DFT results

## BaYCu<sub>2</sub>Ge<sub>2</sub> [P-3m1, No. 164]
PET-OMat-S (machine-learned potential) results
elastic stiffness constant C<sub>44</sub>: 28.35 GPa
ν<sub>H</sub>: 0.268
longitudinal wave velocity of the polycrystalline aggregate: 4.172 km/s
shear sound speed (polycrystalline): 2.350 km/s
Debye temperature from elastic constants: 275.8 K

## EuAgTeF [P4/nmm, No. 129]
r2SCAN results
elastic stiffness constant C<sub>44</sub>: 27.09 GPa
largest atomic spin magnetic moment: 6.843 μ_B
ν<sub>H</sub>: 0.308
longitudinal wave velocity of the polycrystalline aggregate: 3.336 km/s
shear sound speed (polycrystalline): 1.757 km/s
Debye temperature from elastic constants: 207.9 K

## LuPdSi [P6<sub>3</sub>/mmc, No. 194]
N12 results
elastic stiffness constant C<sub>44</sub>: 71.89 GPa
ν<sub>H</sub>: 0.283
longitudinal wave velocity of the polycrystalline aggregate: 4.742 km/s
shear sound speed (polycrystalline): 2.608 km/s
Debye temperature from elastic constants: 333.2 K

## Ra<sub>2</sub>SrHf<sub>2</sub>O<sub>7</sub> [I4/mmm, No. 139]
PET-MAD-S 1.6 (machine-learned potential) results
elastic stiffness constant C<sub>44</sub>: 46.60 GPa
ν<sub>H</sub>: 0.269
longitudinal wave velocity of the polycrystalline aggregate: 4.899 km/s
shear sound speed (polycrystalline): 2.754 km/s
Debye temperature from elastic constants: 361.1 K

## AgCd2InS4 [I-42m]
PET-MAD-S 1.6 (machine-learned potential) results
elastic stiffness constant C<sub>44</sub>: 19.27 GPa
ν<sub>H</sub>: 0.394
longitudinal wave velocity of the polycrystalline aggregate: 3.947 km/s
shear sound speed (polycrystalline): 1.649 km/s
Debye temperature from elastic constants: 190.0 K

## Nb<sub>8</sub>Cr [I4/mmm, No. 139]
SevenNet-0 (machine-learned potential) results
elastic stiffness constant C<sub>44</sub>: 2.13 GPa
ν<sub>H</sub>: 0.476

## Sc<sub>4</sub>In<sub>2</sub>CN [P-3m1, No. 164]
PET-MAD-S 1.6 (machine-learned potential) results
elastic stiffness constant C<sub>44</sub>: 58.32 GPa
ν<sub>H</sub>: 0.190
longitudinal wave velocity of the polycrystalline aggregate: 5.703 km/s
shear sound speed (polycrystalline): 3.529 km/s
Debye temperature from elastic constants: 444.6 K

## Zr<sub>2</sub>NiAu [P4mm, No. 99]
SevenNet-0 (machine-learned potential) results
elastic stiffness constant C<sub>44</sub>: 8.90 GPa
ν<sub>H</sub>: 0.441
longitudinal wave velocity of the polycrystalline aggregate: 4.128 km/s
shear sound speed (polycrystalline): 1.345 km/s
Debye temperature from elastic constants: 172.3 K

## LaNi<sub>2</sub>Ga [R-3m, No. 166]
PET-OMat-S (machine-learned potential) results
elastic stiffness constant C<sub>44</sub>: 20.40 GPa
ν<sub>H</sub>: 0.328
longitudinal wave velocity of the polycrystalline aggregate: 4.084 km/s
shear sound speed (polycrystalline): 2.068 km/s
Debye temperature from elastic constants: 261.8 K

## BaAg<sub>2</sub>Se<sub>2</sub> [I4/mmm, No. 139]
PET-OMAD-S (machine-learned potential) results
elastic stiffness constant C<sub>44</sub>: 17.02 GPa
ν<sub>H</sub>: 0.324
longitudinal wave velocity of the polycrystalline aggregate: 3.387 km/s
shear sound speed (polycrystalline): 1.729 km/s
Debye temperature from elastic constants: 200.2 K

## Cs<sub>2</sub>AgAuTe<sub>2</sub> [P-6m2, No. 187]
PBEsol results
elastic stiffness constant C<sub>44</sub>: 11.74 GPa
ν<sub>H</sub>: 0.280
longitudinal wave velocity of the polycrystalline aggregate: 2.775 km/s
shear sound speed (polycrystalline): 1.534 km/s
Debye temperature from elastic constants: 154.5 K

## SrMgZnGa<sub>2</sub> [I-4m2, No. 119]
PET-OMat-S (machine-learned potential) results
elastic stiffness constant C<sub>44</sub>: 33.74 GPa
ν<sub>H</sub>: 0.255
longitudinal wave velocity of the polycrystalline aggregate: 3.979 km/s
shear sound speed (polycrystalline): 2.280 km/s
Debye temperature from elastic constants: 266.9 K

## BaCa<sub>2</sub>PBi [P4mm, No. 99]
PET-MAD-S 1.6 (machine-learned potential) results
elastic stiffness constant C<sub>44</sub>: 10.98 GPa
ν<sub>H</sub>: 0.269
longitudinal wave velocity of the polycrystalline aggregate: 3.472 km/s
shear sound speed (polycrystalline): 1.953 km/s
Debye temperature from elastic constants: 191.2 K

## AuCuSi [F-43m, No. 216]
PBEsol results
elastic stiffness constant C<sub>44</sub>: 37.98 GPa
ħω_p (directional average): 8.784 eV
ρ × λ (directional average): 7.246 10⁻¹⁶ Ω m²
ν<sub>H</sub>: 0.395
longitudinal wave velocity of the polycrystalline aggregate: 4.191 km/s
shear sound speed (polycrystalline): 1.750 km/s

## Ti<sub>4</sub>PtLi [P4/mmm, No. 123]
PET-OMat-S (machine-learned potential) results
elastic stiffness constant C<sub>44</sub>: 49.28 GPa
ν<sub>H</sub>: 0.301
longitudinal wave velocity of the polycrystalline aggregate: 4.007 km/s
shear sound speed (polycrystalline): 2.138 km/s
Debye temperature from elastic constants: 276.9 K

## SrAlGaGe<sub>2</sub> [I-4m2, No. 119]
PET-MAD-S 1.6 (machine-learned potential) results
remark: doubtful: it relaxed to a cell whose proportions differ from the given one's by over 8%
elastic stiffness constant C<sub>44</sub>: 5.08 GPa
ν<sub>H</sub>: 0.388
longitudinal wave velocity of the polycrystalline aggregate: 3.597 km/s
shear sound speed (polycrystalline): 1.538 km/s
Debye temperature from elastic constants: 183.9 K

## LiCaAs [P6<sub>3</sub>/mmc, No. 194]
PET-OMat-S (machine-learned potential) results
elastic stiffness constant C<sub>44</sub>: 38.63 GPa
ν<sub>H</sub>: 0.177
longitudinal wave velocity of the polycrystalline aggregate: 5.426 km/s
shear sound speed (polycrystalline): 3.397 km/s
Debye temperature from elastic constants: 404.2 K

## LiIBr2 [P6_3/mmc, #194]
SevenNet-l3i5 (machine-learned potential) results
elastic stiffness constant C<sub>44</sub>: 1.07 GPa
ν<sub>H</sub>: 0.360

## AgZn2AlS4 [I-42m]
PET-MAD-S 1.6+D3(BJ) (machine-learned potential) results
elastic stiffness constant C<sub>44</sub>: 34.83 GPa
ν<sub>H</sub>: 0.345
longitudinal wave velocity of the polycrystalline aggregate: 5.116 km/s
shear sound speed (polycrystalline): 2.489 km/s
Debye temperature from elastic constants: 306.4 K

## CuPN2 [I-42d]
PET-OMAD-S (machine-learned potential) results
elastic stiffness constant C<sub>44</sub>: 113.3 GPa
ν<sub>H</sub>: 0.306
longitudinal wave velocity of the polycrystalline aggregate: 8.033 km/s
shear sound speed (polycrystalline): 4.245 km/s
Debye temperature from elastic constants: 668.2 K

## TiMoNiAu [P4mm]
SevenNet-l3i5 (machine-learned potential) results
remark: doubtful: the cell is unstable against strain in DFT
elastic stiffness constant C<sub>44</sub>: 41.13 GPa
ν<sub>H</sub>: 0.397
longitudinal wave velocity of the polycrystalline aggregate: 4.102 km/s
shear sound speed (polycrystalline): 1.699 km/s
Debye temperature from elastic constants: 230.2 K

## VAuAl [P6<sub>3</sub>/mmc, No. 194]
SevenNet-l3i5 (machine-learned potential) results
remark: not the ground state
elastic stiffness constant C<sub>44</sub>: 48.37 GPa
ν<sub>H</sub>: 0.360
longitudinal wave velocity of the polycrystalline aggregate: 4.722 km/s
shear sound speed (polycrystalline): 2.206 km/s
Debye temperature from elastic constants: 297.6 K

## MoAu<sub>8</sub> [I4/mmm, No. 139]
PET-OMat-S (machine-learned potential) results
elastic stiffness constant C<sub>44</sub>: 26.46 GPa
ν<sub>H</sub>: 0.435
longitudinal wave velocity of the polycrystalline aggregate: 3.034 km/s
shear sound speed (polycrystalline): 1.029 km/s
Debye temperature from elastic constants: 133.4 K

## ordered Mg<sub>0.25</sub>Hg<sub>0.75</sub>S [P-43m, No. 215]
PBEsol results
elastic stiffness constant C<sub>44</sub>: 24.13 GPa
ν<sub>H</sub>: 0.376
longitudinal wave velocity of the polycrystalline aggregate: 3.562 km/s
shear sound speed (polycrystalline): 1.587 km/s
Debye temperature from elastic constants: 183.3 K

## ZrPtCuAl [F-43m, No. 216]
HSE06 results
elastic stiffness constant C<sub>44</sub>: 48.04 GPa
ν<sub>H</sub>: 0.397
longitudinal wave velocity of the polycrystalline aggregate: 4.651 km/s
shear sound speed (polycrystalline): 1.924 km/s
Debye temperature from elastic constants: 257.8 K

## ZnSnPAs [R3m, No. 160]
PBEsol results
elastic stiffness constant C<sub>44</sub>: 24.78 GPa
ν<sub>H</sub>: 0.278
longitudinal wave velocity of the polycrystalline aggregate: 4.540 km/s
shear sound speed (polycrystalline): 2.518 km/s
Debye temperature from elastic constants: 291.3 K

## Cd<sub>2</sub>ScGe [P4/mmm, No. 123]
PET-OMat-S (machine-learned potential) results
elastic stiffness constant C<sub>44</sub>: 32.06 GPa
ν<sub>H</sub>: 0.317
longitudinal wave velocity of the polycrystalline aggregate: 3.844 km/s
shear sound speed (polycrystalline): 1.992 km/s
Debye temperature from elastic constants: 242.6 K

## BaCaSb [P4/nmm, No. 129]
PBEsol results
elastic stiffness constant C<sub>44</sub>: 1.37 GPa
ħω_p (directional average): 2.316 eV
ω<sub>p</sub> (basal plane): 1.756 eV
ħω_p,c: 3.150 eV
ρ × λ (directional average): 19.05 10⁻¹⁶ Ω m²
in-plane ρ<sub>0</sub> × λ (⊥ c): 29.87 10⁻¹⁶ Ω m²

## CdAl<sub>4</sub>Sb<sub>4</sub>Te [R3m, No. 160]
PET-OMAD-S (machine-learned potential) results
elastic stiffness constant C<sub>44</sub>: 23.43 GPa
ν<sub>H</sub>: 0.275
longitudinal wave velocity of the polycrystalline aggregate: 4.284 km/s
shear sound speed (polycrystalline): 2.386 km/s
Debye temperature from elastic constants: 254.6 K

## MgLuPt<sub>2</sub>Al<sub>2</sub> [P-3m1, No. 164]
MACE-MPA-0 (machine-learned potential) results
elastic stiffness constant C<sub>44</sub>: 30.43 GPa
ν<sub>H</sub>: 0.323
longitudinal wave velocity of the polycrystalline aggregate: 3.921 km/s
shear sound speed (polycrystalline): 2.006 km/s
Debye temperature from elastic constants: 256.7 K

## Ga<sub>4</sub>Al<sub>3</sub>P<sub>4</sub>As<sub>3</sub> [R3m, No. 160]
MACE-MPA-0 (machine-learned potential) results
elastic stiffness constant C<sub>44</sub>: 35.06 GPa
ν<sub>H</sub>: 0.292
hardness (Vickers, empirical estimate): 5.982 GPa
longitudinal wave velocity of the polycrystalline aggregate: 5.944 km/s
shear sound speed (polycrystalline): 3.219 km/s
Debye temperature from elastic constants: 381.8 K

## Sn<sub>5</sub>S<sub>2</sub>Se<sub>2</sub>Te [R3m, No. 160]
PET-OMat-S (machine-learned potential) results
elastic stiffness constant C<sub>44</sub>: 9.62 GPa
ν<sub>H</sub>: 0.363
longitudinal wave velocity of the polycrystalline aggregate: 2.845 km/s
shear sound speed (polycrystalline): 1.319 km/s
Debye temperature from elastic constants: 146.0 K